Computed values

Compound  Symmetry  Theory  Result
Mg6CoO8  Fm-3m  r2SCAN+U  average on-site IFC (Mg) 189 N/m; average on-site IFC (Co) 556 N/m; average on-site IFC (O) 217 N/m
intermetallic Mg<sub>2</sub>Pd  Fd-3m  DFT-r2SCAN  average on-site IFC (Mg) 74 N/m; average on-site IFC (Pd) 78 N/m
MgZn2O3  Imm2  DFT-r2SCAN  average on-site IFC (Mg) 220 N/m; average on-site IFC (Zn) 176 N/m; average on-site IFC (O) 209 N/m
BaMn2V2O8  I41/acd  r2SCAN+U  average on-site IFC (Ba) 83 N/m; average on-site IFC (Mn) 137 N/m; average on-site IFC (V) 768 N/m; average on-site IFC (O) 218 N/m
MgCdZn2Se4  I-42m  r2SCAN+rVV10  average on-site IFC (Mg) 106 N/m; average on-site IFC (Cd) 97 N/m; average on-site IFC (Zn) 94 N/m; average on-site IFC (Se) 129 N/m
RbCaAs  P4/nmm  r2SCAN+rVV10  average on-site IFC (Rb) 21 N/m; average on-site IFC (Ca) 85 N/m; average on-site IFC (As) 73 N/m
KOH·4H2O  P21/c  r2SCAN+rVV10  average on-site IFC (K) 41 N/m; average on-site IFC (O) 477 N/m; average on-site IFC (H) 248 N/m
BaIn<sub>2</sub>P<sub>2</sub> (barium indium phosphide)  P6<sub>3</sub>/mmc  r2SCAN+rVV10  average on-site IFC (Ba) 76 N/m; average on-site IFC (In) 110 N/m; average on-site IFC (P) 119 N/m
BaSr<sub>3</sub>Te<sub>4</sub> (barium strontium telluride)  Pm-3m  r2SCAN+rVV10  average on-site IFC (Ba) 82 N/m; average on-site IFC (Sr) 55 N/m; average on-site IFC (Te) 63 N/m
MgInGaF<sub>6</sub> (magnesium indium gallium fluoride)  P312  DFT-r2SCAN  average on-site IFC (Mg) 196 N/m; average on-site IFC (In) 24 N/m; average on-site IFC (Ga) 372 N/m; average on-site IFC (F) 122 N/m
CoMnAlO4  P4122  r2SCAN+U  average on-site IFC (Co) 195 N/m; average on-site IFC (Mn) 335 N/m; average on-site IFC (Al) 303 N/m; average on-site IFC (O) 234 N/m
Zr<sub>5</sub>ZnSb<sub>3</sub> (zirconium zinc antimonide)  P6<sub>3</sub>/mcm  DFT-r2SCAN  average on-site IFC (Zr) 153 N/m; average on-site IFC (Zn) 120 N/m; average on-site IFC (Sb) 150 N/m
calcite CaCO3  R-3c  DFT-r2SCAN  average on-site IFC (Ca) 132 N/m; average on-site IFC (C) 899 N/m; average on-site IFC (O) 388 N/m
Y<sub>2</sub>In<sub>2</sub>SeS<sub>3</sub>  P3m1  r2SCAN+rVV10  average on-site IFC (Y) 134 N/m; average on-site IFC (In) 19 N/m; average on-site IFC (Se) 86 N/m; average on-site IFC (S) 85 N/m
ZnAlCr4S8  F-43m  DFT-r2SCAN  average on-site IFC (Zn) 100 N/m; average on-site IFC (Al) 163 N/m; average on-site IFC (Cr) 180 N/m; average on-site IFC (S) 147 N/m
Hf<sub>4</sub>C<sub>3</sub> (hafnium carbide)  R-3m  DFT-r2SCAN  average on-site IFC (Hf) 261 N/m; average on-site IFC (C) 229 N/m
Zn3N2  Ia-3  DFT-r2SCAN  average on-site IFC (Zn) 134 N/m; average on-site IFC (N) 183 N/m
CaMnO<sub>3</sub> (calcium manganese oxide)  R-3  r2SCAN+U  average on-site IFC (Ca) 155 N/m; average on-site IFC (Mn) 428 N/m; average on-site IFC (O) 209 N/m
BaAs2O6  P63/mcm  DFT-r2SCAN  average on-site IFC (Ba) 108 N/m; average on-site IFC (As) 580 N/m; average on-site IFC (O) 267 N/m
AgAlTe<sub>2</sub> (silver aluminum telluride)  Pmn2<sub>1</sub>  r2SCAN+rVV10  average on-site IFC (Ag) 56 N/m; average on-site IFC (Al) 125 N/m; average on-site IFC (Te) 116 N/m
Nb<sub>4</sub>Co<sub>2</sub>N (niobium cobalt nitride)  Fd-3m  DFT-r2SCAN  average on-site IFC (Nb) 216 N/m; average on-site IFC (Co) 114 N/m; average on-site IFC (N) 230 N/m
ZnIn2VO6  P1  r2SCAN+U  average on-site IFC (Zn) 149 N/m; average on-site IFC (In) 264 N/m; average on-site IFC (V) 386 N/m; average on-site IFC (O) 200 N/m
Cu2MgSiSeS3  Cm  DFT-r2SCAN  average on-site IFC (Cu) 63 N/m; average on-site IFC (Mg) 97 N/m; average on-site IFC (Si) 270 N/m; average on-site IFC (Se) 154 N/m; average on-site IFC (S) 167 N/m
Bi<sub>2</sub>OSe<sub>2</sub>  Cmc2<sub>1</sub>  r2SCAN+rVV10  average on-site IFC (Bi) 111 N/m; average on-site IFC (O) 107 N/m; average on-site IFC (Se) 79 N/m